Calculated properties

DFT-r2SCAN gives an O atom (bonded to 1 In, 1 Ga and 1 Zn; 3.12 Å from the defect) at an O vacancy holding one H (charge +1; as H on metal; the missing O was bonded to 2 In and 2 Zn; nearest metals Zn at 2.0 Å, Zn at 2.0 Å, In at 2.1 Å, Zn at 3.2 Å and Ga at 3.3 Å) in melt-quenched amorphous InGaZnO$_{4}$ (quench rate 270 K/ps) (remark: not checked against measurements; a learned potential made the glass; includes a lasting rearrangement of the glass; without the cell's charged background, about 0.2 eV higher per unit of positive charge; with the core hole its sign may differ) an initial-state O 1s core-level binding energy shift relative to the O average in the defect-free film of 0.06 eV and an O 1s binding energy shift in the initial-state approximation, relative to the same atom without the defect of 0.15 eV.